Calculated properties

the transition state of the gas-phase protolysis NbF5 + CH3CH2OH → Nb(CH3CH2O)F4 + HF, singlet path by ωB97X-D3(BJ) => Nb-F distance (breaking bond) 2.22 Å, Nb-F Mayer bond order (breaking bond) 0.40, H-O distance (breaking bond) 1.30 Å, H-O Mayer bond order (breaking bond) 0.34, Nb-O distance (forming bond) 2.01 Å, Nb-O Mayer bond order (forming bond) 0.71
gas-phase ligand-exchange reaction NbH2F3 + AlH3 → NbH3F2 + AlH2F by ωB97X-D3(BJ) => Nb-F distance (reacting bond in the first reactant) 1.86 Å, Nb-F Mayer bond order (reacting bond in the first reactant) 0.97, Hirshfeld charge on the Nb in the first reactant 0.95 e, Al-H distance (reacting bond in the second reactant) 1.59 Å, Al-H Mayer bond order (reacting bond in the second reactant) 0.95, Hirshfeld charge on the Al in the second reactant 0.49 e